Calculated properties

[r2SCAN with HSE06's shift] amorphous 66.7SiO2·16.7Al2O3·16.7Y2O3 (remark: a learned potential made the glass): theoretical Tauc gap = 6.41 eV, index of refraction (n) for 633 nm light = 1.654
[r2SCAN meta-GGA] amorphous Si94B6 oxynitride with 45% N (remark: a learned potential made the glass): static dielectric constant ε_0 = 5.49
[r2SCAN meta-GGA] amorphous 43.9Al2O3·56.1HfO2 (remark: a learned potential made the glass): static dielectric constant ε_0 = 12.7
[r2SCAN+rVV10] amorphous 77.3ZnO·22.7Ga2O3 (remark: a learned potential made the glass): density ρ = 5.289 g/cm³, E-modulus = 89.6 GPa, mean number of nearest neighbours around a cation = 4.21, mean bond length ⟨d⟩ = 1.940 Å, formation energy E_f = -1.73 eV atom⁻¹
[r2SCAN with HSE06's shift] amorphous Ge24Se50Te26 (remark: a learned potential made the glass): index of refraction (n) for 1550 nm light = 2.802
[r2SCAN with HSE06's shift] amorphous Ga9Se91 (remark: a learned potential made the glass): index of refraction (n) for 1550 nm light = 2.642
[r2SCAN meta-GGA] amorphous Zn55Sn45 oxide (remark: a learned potential made the glass): static dielectric constant ε_0 = 14.5
[r2SCAN meta-GGA] amorphous W35Mo15Co12B38 (remark: a learned potential made the glass): density ρ = 12.95 g/cm³, average coordination number = 11.3, mean bond length ⟨d⟩ = 2.533 Å, formation energy E_f = 0.00210 eV atom⁻¹
[r2SCAN meta-GGA] amorphous 24.8Al2O3·41.1MgO·17Ta2O5·17SiO2 (remark: a learned potential made the glass): energy of formation = -3.006 eV atom⁻¹
[r2SCAN+rVV10] amorphous Sb40Se38S22 (remark: a learned potential made the glass): density ρ = 4.764 g/cm³, E-modulus = 17.7 GPa, average coordination number = 2.52, mean bond length ⟨d⟩ = 2.588 Å, formation energy E_f = -0.199 eV atom⁻¹
[r2SCAN+rVV10] amorphous 62.7SiO2·29.2MgO·8.1B2O3 (remark: a learned potential made the glass): density ρ = 2.458 g/cm³, E-modulus = 70.5 GPa, mean number of nearest neighbours around a cation = 4.06, mean bond length ⟨d⟩ = 1.724 Å, formation energy E_f = -2.90 eV atom⁻¹
[r2SCAN meta-GGA] amorphous Ge18S82 (remark: a learned potential made the glass): static dielectric constant ε_0 = 5.46
[r2SCAN meta-GGA] amorphous Ag24Ge24S52 (remark: a learned potential made the glass): static dielectric constant ε_0 = 12.7
[r2SCAN with HSE06's shift] amorphous Ge32As16Se52 (remark: a learned potential made the glass; this method failed a lab check: Tauc gap, between like materials): theoretical Tauc gap = 1.20 eV
[r2SCAN with HSE06's shift] amorphous As20Sb20Se60 (remark: a learned potential made the glass): index of refraction (n) for 1550 nm light = 2.952
[r2SCAN+rVV10] amorphous Nb50La27Hf23 oxide (remark: a learned potential made the glass): density ρ = 5.962 g/cm³, E-modulus = 88.0 GPa, mean number of nearest neighbours around a cation = 6.31, mean bond length ⟨d⟩ = 2.173 Å, formation energy E_f = -3.31 eV atom⁻¹
[r2SCAN meta-GGA] amorphous Si0.61Y0.39O1.099N0.471 (remark: a learned potential made the glass): static dielectric constant ε_0 = 11.2
[r2SCAN with HSE06's shift] amorphous Si53Al34Y13 oxynitride with 40% N (remark: a learned potential made the glass): theoretical Tauc gap = 4.88 eV, index of refraction (n) for 633 nm light = 1.841
[r2SCAN+rVV10] amorphous Si18Te69Se13 (remark: a learned potential made the glass): density ρ = 4.862 g/cm³, E-modulus = 17.0 GPa, average coordination number = 2.46, mean bond length ⟨d⟩ = 2.604 Å, formation energy E_f = -0.0134 eV atom⁻¹
[r2SCAN with HSE06's shift] amorphous Zn64W20Ge16 oxide (remark: a learned potential made the glass): theoretical Tauc gap = 3.84 eV, index of refraction (n) for 633 nm light = 1.955
[r2SCAN with HSE06's shift] amorphous 52.9HfO2·41.3TiO2·5.8La2O3 (remark: a learned potential made the glass): theoretical Tauc gap = 4.35 eV, index of refraction (n) for 633 nm light = 2.197
[r2SCAN+rVV10] amorphous Ge10As5Te85 (remark: a learned potential made the glass): density ρ = 5.507 g/cm³, E-modulus = 17.9 GPa, average coordination number = 2.39, mean bond length ⟨d⟩ = 2.748 Å, formation energy E_f = 0.0959 eV atom⁻¹
[r2SCAN with HSE06's shift] amorphous Ge10Te40S50 (remark: a learned potential made the glass): index of refraction (n) for 1550 nm light = 3.598
[r2SCAN with HSE06's shift] amorphous Si32Te50S18 (remark: a learned potential made the glass; this method failed a lab check: Tauc gap, between like materials): theoretical Tauc gap = 1.24 eV